| compound | case | functional | remark | transition-state Bader charge of the reacting Si atom [e] | transition-state Bader charge of the reacting H atom [e] |
|---|---|---|---|---|---|
| amorphous SiO$_{2}$ with 4.1 OH/nm² | reaction Si(OH)(OtBu)3 → C12H27O4Si* + H* (by O-H scission, opening one of the surface's Si-O bonds; Si(OH)(OtBu)3 = tris(tert-butoxy)(hydroxy)silane), 1.45 nm² cell | r2SCAN+rVV10 | one patch of a glass that a learned potential made; the slab has a lower form | 3.36 | 0.66 |